Crystal; Space group; System; Functional; Remark; Result
T-phase (P42/nmc) Hf₀.₅Zr₀.₅O₂ (110) film with 6 layers of metal ions and vacuum on both sides; -; indexed on a 3.6 × 3.6 × 5.2 Å cell, Hf and Zr in alternate planes, at +1.5% biaxial strain, bare, held to its symmetry; r2SCAN+rVV10; "not checked against measurements; keeps its phase only while its symmetry is held"; "distance between cation planes 1 and 2, counting inward from the surface (average of top and bottom faces) 2.569 Å; distance between cation planes 2 and 3, counting inward from the surface (average of top and bottom faces) 2.544 Å; distance between cation planes 3 and 4, counting inward from the surface (average of top and bottom faces) 2.532 Å"
hydroxylated monoclinic ZrO2(-111), with 4.5 bridging OH per nm²; -; reaction O-H* + Hf(NEtMe)4 → O-Hf(NEtMe)3* + HNEtMe (Hf(NEtMe)4 = tetrakis(ethylmethylamido)hafnium), 1.33 nm² cell; HSE06-D3(BJ)//r2SCAN+rVV10; not checked against measurements; "reaction energy before product desorption, relative to the separated reactants -4.97 eV; reaction energy between isolated reactants and isolated products -3.52 eV; energy cost of desorbing the volatile by-product 1.45 eV"
isolated Na⁰–Bi⁰ atom pair; -; most stable electronic state found within the spin-unrestricted approach; scalar-relativistic r2SCAN; -; "net unpaired electron count at an internuclear distance of 2.4 Å 2; net unpaired electron count at an internuclear distance of 2.6 Å 2"
CHF₃ adsorbate on monoclinic HfO₂(001) bearing 7.6 bridging F per nm² from fluorination; -; molecularly adsorbed at 0.95 per nm²; r2SCAN+rVV10; "one of several forms of this termination; the surface is metastable, as it has a lower form"; "adsorbate net charge from Bader analysis 0.01 e; VL shift upon adsorption -0.12 eV"
beta-trisilicon tetranitride; P6₃/m; substitutional Fe impurity at the Si site (Fe_Si), q = -1, S = 5/2, n_def = 1×10²⁰ cm⁻³, without phonon–carrier scattering, orientational average; HSE06 (partly with r2SCAN force constants) + T-matrix and Boltzmann transport; "the same calculation in r2SCAN missed its lab check on dopants that give free carriers; the defect's scattering is probably a little low; leaves out scattering by the defect's spin or reorientation; this method makes the pure crystal's conductivity far too high; a defect's relative effect may be much too large"; phonon thermal conductivity degradation (T = 300 K) 54 %
elemental silicon (Si); Fd3̄m; Si primary knock-on atom (PKA), struck atom bonded to 4 Si, 35.7 eV transferred, single event, 144 atoms per cell, 0 K, initial momentum along [-1 -0.52 -0.09], 43° off the direction to a bonded atom, Si lying 3.7 Å downrange at a lateral offset of 1.2 Å; r2SCAN molecular dynamics; from the last frame, without relaxing; "final N_vac(Si) 1; final N_int + N_off-site + N_antisite 2; number of replacement atoms (excluding antisites) 1; final PKA displacement 4.5 Å"
a-Ga₂O₃; -; "O atom (bonded to 4 Ga; to 3 Ga without the defect; 3.77 Å from the defect) at an O vacancy holding one H (charge -1; as H on metal; the missing O was bonded to 4 Ga; nearest metals Ga at 1.2 Å, Ga at 1.5 Å, Ga at 3.2 Å, Ga at 3.4 Å and Ga at 3.4 Å)"; r2SCAN; "such values missed their lab check; a learned potential made the glass; metals trap two of the electrons, and in HSE06 such forms are almost never as stable as charge +1"; "electric quadrupole coupling constant C_Q of the O-17 nucleus 2.75 MHz; quadrupolar asymmetry 0.23"
a-HfF₄; -; ligand transfer F* + SiCl2(CH3)2 → Cl* + SiFCl(CH3)2, which hands Cl to a top Hf atom (originally bonded to 6 F), simulation cell with a 1.39 nm² cross-section parallel to the surface; rev-vdW-DF2//r2SCAN+rVV10; "r2SCAN+rVV10 missed its lab check on barriers; one site of one small amorphous model"; "energy barrier from the adsorbed state 0.65 eV; transition-state energy vs. reactants at infinite separation 0.00 eV; reverse barrier height referenced to the adsorbed products 0.74 eV; maximum energy climb along the path through desorption, from any state to a later one 0.65 eV"
Cl on the Sc site at the coincidence interface between Al₃Sc(111) and Ti-terminated TiN(111); -; 0.87 nm² of interface per solute atom, surface cell ratio 1:4, relative rotation 0°, residual TiN strain -3.4% / -3.4%; RPBE; "the same calculation in r2SCAN missed its lab check; an idealized interface, with no sites tried inside the TiN; the conductor would break within itself first"; Rice-Wang change in work of separation per solute atom, solute on the TiN fracture surface (negative if embrittling) -2.15 eV
SiO₂/4H-SiC (polar faces); -; "added C atom (bonded to 1 C at 1.25 Å and 2 Si at 1.87 to 1.95 Å; 5.3 Å into the 4H-SiC from the interface at the C face (000-1) of 4H-SiC) at interstitial C (charge +2; 5.3 Å into the 4H-SiC from the interface at the C face (000-1) of 4H-SiC) in a stack"; HSE06; one small model of the interface; net charge on C from ground-state IAO population analysis -0.28 e
surface decomposition of SiFN(CH₃)₂* to SiN(CH₃)₂* + F* on the Si termination of TaSi₂(101̄2); -; -; RPBE//rev-vdW-DF2; not checked against measurements; ΔE_rxn (species adsorbed separately) -0.07 eV
cubic indium sesquioxide; -; substitutional B impurity at the In site (B_In), off-center B at the In(C2) site, vacancy-interstitial-like geometry, charge-neutral, defect density 1e20 cm⁻³; PBEsol (partly with r2SCAN force constants) + T-matrix and Boltzmann transport; the same calculation in r2SCAN missed its lab check; "mean phonon relaxation rate due to defect scattering at 0.5 THz 0.22 ns⁻¹; mean phonon relaxation rate due to defect scattering at 1 THz 3.9 ns⁻¹; mean phonon relaxation rate due to defect scattering at 1.5 THz 30 ns⁻¹; mean phonon relaxation rate due to defect scattering at 2 THz 100 ns⁻¹; mean phonon relaxation rate due to defect scattering at 3 THz 120 ns⁻¹; mean phonon relaxation rate due to defect scattering at 4 THz 120 ns⁻¹"